Within r²SCAN+D3(BJ), a 2D slab of Bi₂InSbTe₆ (space group Cm, No. 8) (layer number N = 1) is found to have a cleavage energy of 0.32 J/m². Within MACE-MPA-0+D3(BJ) (machine-learned potential), a 2D slab of MoSeTe (space group P3̄m1, No. 164) (4 ML) is found to have a cleavage energy of 0.58 J/m². A sheet of Sb2STe2 (space group R3m) (3 layers) was studied in PET-MAD-S 1.6+D3(BJ) (machine-learned potential), where its cleavage energy equals 0.42 J/m². A 2D slab of ordered WS₁.₅Se₀.₅ (space group Cm, No. 8) (2 ML) was studied in PET-OMat-S+D3(BJ) (machine-learned potential), where its cleavage energy equals 0.56 J/m². A 2D slab of BN (space group P6̄m2, No. 187) (3 ML) was studied in DFT-LDA, where its cleavage energy equals 0.16 J/m². A 2D slab of Janus SnSSe (4 ML) was studied in PET-OMAD-S+D3(BJ) (machine-learned potential), where its cleavage energy equals 0.58 J/m². A 2D slab of 1T-HfSe₂ (3 ML) was studied in PET-OMAD-S+D3(BJ) (machine-learned potential), where its cleavage energy equals 0.75 J/m². A 2D slab of Ge₅SiP₆ (space group Cm, No. 8) (layer number N = 1) was studied in PBE+D3(BJ), where its cleavage energy equals 0.47 J/m². A sheet of LaCI (space group C2/m) (2 layers) was studied in PBE+D3(BJ), where its cleavage energy equals 0.24 J/m². Within PBE+D3(BJ), a sheet of InSbSeTe2 (space group R3m) (2 layers) is found to have a cleavage energy of 0.50 J/m². A 2D slab of β-MgCl₂ (space group P3̄m1, No. 164) (layer number N = 1) was studied in rVV10, where its cleavage energy equals 0.22 J/m². A 2D slab of BiSbS₃ (space group P2₁/m, No. 11) (3 ML) was studied in SevenNet-0+D3(BJ) (machine-learned potential), where its cleavage energy equals 0.38 J/m². A 2D slab of Ga₆TeSe₅ (space group Cm, No. 8) (2 ML) was studied in r²SCAN+D3(BJ) (remark: doubtful), where its cleavage energy equals 0.28 J/m². Within optB88-vdW, a 2D slab of ordered W₀.₅Mo₀.₅Se₂ (space group Pmma, No. 51) (2 ML) is found to have a cleavage energy of 0.43 J/m². Within PBE+D3(BJ), a 2D slab of Sc₅Cl₈ (space group C2/m, No. 12) (2 ML) is found to have a cleavage energy of 0.32 J/m². Within DFT-LDA, a sheet of Sb2SeTe2 (space group R3m) (2 layers) is found to have a cleavage energy of 0.43 J/m². Within PBE+D3(BJ), a 2D slab of 2H-VS₂ (space group P6₃/mmc, No. 194) (3 ML) is found to have a cleavage energy of 0.58 J/m². Within PBE+D3(BJ), a 2D slab of WSeTe (space group P6₃mc, No. 186) (4 ML) is found to have a cleavage energy of 0.72 J/m². Within r²SCAN+D3(BJ), a 2D slab of 2H-PbI₂ (space group P3̄m1, No. 164) (layer number N = 1) is found to have a cleavage energy of 0.17 J/m². A 2D slab of Hf₃S₄Se₂ (space group Cm, No. 8) (layer number N = 1) was studied in PBE+D3(BJ), where its cleavage energy equals 0.40 J/m². Within PBE+D3(BJ), a 2D slab of Mg₂H₂O₃ (space group P3̄m1, No. 164) (3 ML) is found to have a cleavage energy of 0.57 J/m². A sheet of SnPtS4 (space group P2/m) (2 layers) was studied in PBE+D3(BJ), where its cleavage energy equals 0.44 J/m². Within PBE+D3(BJ), a 2D slab of ordered Sn₀.₅Ge₀.₅Se₂ (space group P2/m, No. 10) (3 ML) is found to have a cleavage energy of 0.39 J/m². A sheet of MgCdCl2Br2 (space group Cm) (1 layer) was studied in PET-OMAD-S+D3(BJ) (machine-learned potential), where its cleavage energy equals 0.29 J/m². Within DFT-LDA, a 2D slab of TiSnSSe₃ (space group Cm, No. 8) (layer number N = 1) is found to have a cleavage energy of 0.27 J/m². Within PBE+D3(BJ), a 2D slab of ZrTe₂ (space group P3̄m1, No. 164) (2 ML) is found to have a cleavage energy of 0.59 J/m². Within PBE+D3(BJ), a 2D slab of ordered WS₁.₅Te₀.₅ (space group Pmn2₁, No. 31) (4 ML) is found to have a cleavage energy of 0.71 J/m². Within PET-OMat-S+D3(BJ) (machine-learned potential), a 2D slab of CuTe₂Cl (space group P2₁/c, No. 14) (2 ML) is found to have a cleavage energy of 0.47 J/m². Within r²SCAN+D3(BJ), a 2D slab of ordered Sb₂Se₁.₅Te₁.₅ (space group Cm, No. 8) (2 ML) is found to have a cleavage energy of 0.31 J/m². A 2D slab of ordered InSe₀.₇₅S₀.₂₅ (space group Cm, No. 8) (layer number N = 1) was studied in MACE-MPA-0+D3(BJ) (machine-learned potential), where its cleavage energy equals 0.28 J/m². Within SevenNet-0+D3(BJ) (machine-learned potential), a 2D slab of Al₂PCl (space group Pmn2₁, No. 31) (2 ML) is found to have a cleavage energy of 0.14 J/m². Within PBE+D3(BJ), a 2D slab of WMo₂S₃Se₃ (space group Cm, No. 8) (2 ML) is found to have a cleavage energy of 0.56 J/m².